DFT results

[r²SCAN + spin-orbit coupling + Boltzmann transport] D022 Al3Hf [I4/mmm], D022 structure (remark: the same calculation in r2SCAN missed its lab check): a-axis phonon-limited resistivity at 373 K = 12.1 μΩ·cm, phonon-limited electrical resistivity along c at 373 K = 13.2 μΩ·cm, direction-averaged phonon-limited resistivity at 373 K = 12.5 μΩ·cm
[r²SCAN + Boltzmann transport] Ti2PbC MAX phase (remark: this method missed its lab check): a-axis phonon-limited resistivity at 373 K = 19.5 μΩ·cm, phonon-limited electrical resistivity along c at 373 K = 75.2 μΩ·cm, direction-averaged phonon-limited resistivity at 373 K = 25.9 μΩ·cm
[PBEsol + Boltzmann transport] CaCu5-type YCu5 [P6/mmm] (remark: the same calculation in r2SCAN missed its lab check): a-axis phonon-limited resistivity at 373 K = 17.6 μΩ·cm, phonon-limited electrical resistivity along c at 373 K = 7.74 μΩ·cm, direction-averaged phonon-limited resistivity at 373 K = 12.4 μΩ·cm
[r²SCAN + Boltzmann transport] Al3Ir [P6_3/mmc] (remark: this method missed its lab check; the lattice has imaginary phonons at 295 K in one or more functionals): a-axis phonon-limited resistivity at 373 K = 30.2 μΩ·cm, phonon-limited electrical resistivity along c at 373 K = 40.0 μΩ·cm, direction-averaged phonon-limited resistivity at 373 K = 32.9 μΩ·cm